We ran AM05 on hexagonal K2In (P6/mmm) and found that its minimum optical phonon frequency ω_min at the Γ point (imaginary modes negative) is -28.15 cm⁻¹. When cubic ordered W0.125Mo0.875 (Fm-3m) is calculated with PBEsol, the minimum optical phonon frequency ω_min at the Γ point (imaginary modes negative) is 19.80 cm⁻¹.